| formula | symmetry | case | theory | remark | electron band mass [mₑ] | expt. |
|---|---|---|---|---|---|---|
| triclinic C4H9NO2Se | P-1, No. 2 | +1% uniaxial strain parallel to [010] | rVV10 | doubtful | 2.09 | - |
| HgCd7S6Se2 | P3m1 | - | r²SCAN-L | - | 0.11 | - |
| La3Al15Zr5O37 | Cc | - | GGA-PBEsol | doubtful: the cell isn't fully relaxed | 3.50 | - |
| MgLi2SiTe4 | I-42m | - | GGA-PBEsol | - | 0.34 | - |
| Pb2H4O2SSe | Pc | - | r²SCAN+rVV10 | - | 0.65 | - |
| monoclinic Bi2ScS4Cl | C2/m, No. 12 | P = 1.5 GPa | r²SCAN | - | 0.28 | - |
| orthorhombic HfZr2GeS8 | C222, No. 21 | - | GGA-PBEsol | - | 0.45 | - |
| triclinic C14H10In2Cl4O4 | P-1, No. 2 | - | rVV10 | doubtful: it relaxed to a cell whose proportions differ from the given one's by over 8% | 2.46 | - |
| Cd2HgZnTe4 | Pm | - | r²SCAN | - | 0.07 | - |
| monoclinic barium orthosilicate (Ba2SiO4) | P21/m, No. 11 | (100) biaxial strain, ε_∥ = -3.6%, ε_⊥ = 0 | HSE | - | 0.46 | - |
| monoclinic Zr6MoWN12 (zirconium molybdenum tungsten nitride) | Cm, No. 8 | - | GGA-PBEsol | - | 0.88 | - |
| Zn5HgS6 | P1 | - | GGA-PBEsol | - | 0.13 | - |
| monoclinic ordered Rb0.4Na0.6Br | C2/m, No. 12 | -1% uniaxial strain parallel to [001] | GGA-PBEsol | - | 0.34 | - |
| monoclinic SiSSe | P21/c, No. 14 | ε = +2% along [001], all other strain components zero | LDA | - | 0.61 | - |
| trigonal Ga2AlPAs2 | P3m1, No. 156 | - | r²SCAN | - | 0.16 | - |
| monoclinic Pb3ZrHf2O9 (lead zirconium hafnium oxide) | Cm, No. 8 | lattice parameters set to Pb3ZrTi2O9 values | LAK | - | 0.33 | - |
| BaCuSF | P4/nmm | - | LDA | - | 0.48 | - |
| coesite (silica) | - | - | GGA-PBEsol | - | 0.47 | SiO2 (amorphous): electron mass 0.5 m_e (film, tunnelling effective mass, thermally grown thin oxide, Fowler-Nordheim tunnelling) |
| Rb3AsS4 | I-43m | - | r²SCAN | - | 0.89 | - |
| orthorhombic AgNCO | Cmcm, No. 63 | P = 8 GPa | M06-SX | - | 0.55 | - |
| monoclinic C3H9ClSn | P21/m, No. 11 | - | rVV10 | - | 0.59 | - |
| Li2SiTeO6 | R3 | - | r²SCAN | - | 0.67 | - |
| W2MoSe4Te2 | P3m1 | +1.5% biaxial strain in the (0001) plane, other dimensions held | HSE06+D3 | - | 0.38 | - |
| monoclinic Li2Al2SiS6 | Cc, No. 9 | - | SOGGA | - | 0.42 | - |